Simulation summary

[r²SCAN] calcium zinc zirconium sulfide (Ca₂ZnZrS₅) (Cmc2₁, No. 36): Pugh's ratio B/G = 1.52, compressional wave velocity = 4.92 km s⁻¹, transverse sound velocity = 2.91 km s⁻¹, mean sound speed = 3.22 km s⁻¹, Debye temperature = 345 K, glass limit of κ_lat = 0.77 W/m-K
[r²SCAN] intermetallic TiTa₂Pd (P4mm, No. 99) (remark: metallic, and in good metals electrons carry most of the heat): Pugh's ratio B/G = 3.30, compressional wave velocity = 4.50 km s⁻¹, transverse sound velocity = 2.09 km s⁻¹, mean sound speed = 2.36 km s⁻¹, Debye temperature = 274 K, glass limit of κ_lat = 0.74 W/m-K
[r²SCAN] iron ditelluride (FeTe₂) (Pa3̄, No. 205): Pugh's ratio B/G = 0.98, compressional wave velocity = 3.49 km s⁻¹, transverse sound velocity = 2.30 km s⁻¹, mean sound speed = 2.52 km s⁻¹, Debye temperature = 257 K, glass limit of κ_lat = 0.53 W/m-K
[r²SCAN] molybdenum chromium carbide (MoCrC) (P2₁/c, No. 14) (remark: metallic, and in good metals electrons carry most of the heat): Pugh's ratio B/G = 1.68, compressional wave velocity = 6.97 km s⁻¹, transverse sound velocity = 4.01 km s⁻¹, mean sound speed = 4.46 km s⁻¹, Debye temperature = 587 K, glass limit of κ_lat = 1.6 W/m-K
[r²SCAN+rVV10] rubidium niobium bromide (RbNb₄Br₁₁) (Pmma, No. 51): Pugh's ratio B/G = 1.77, compressional wave velocity = 3.17 km s⁻¹, transverse sound velocity = 1.80 km s⁻¹, mean sound speed = 2.00 km s⁻¹, Debye temperature = 199 K, glass limit of κ_lat = 0.42 W/m-K
[r²SCAN] CuZnPdO4 (Imma): Pugh's ratio B/G = 3.20, compressional wave velocity = 6.06 km s⁻¹, transverse sound velocity = 2.85 km s⁻¹, mean sound speed = 3.20 km s⁻¹, Debye temperature = 430 K, glass limit of κ_lat = 1.3 W/m-K
[r²SCAN] YMgCu2Ge2 (P-3m1) (remark: metallic, and in good metals electrons carry most of the heat): Pugh's ratio B/G = 1.61, compressional wave velocity = 5.23 km s⁻¹, transverse sound velocity = 3.05 km s⁻¹, mean sound speed = 3.38 km s⁻¹, Debye temperature = 391 K, glass limit of κ_lat = 0.95 W/m-K
[r²SCAN] Ho₂O₂(CN₂) (P3̄m1, No. 164): Pugh's ratio B/G = 4.79, compressional wave velocity = 5.01 km s⁻¹, transverse sound velocity = 2.02 km s⁻¹, mean sound speed = 2.29 km s⁻¹, Debye temperature = 286 K, glass limit of κ_lat = 0.88 W/m-K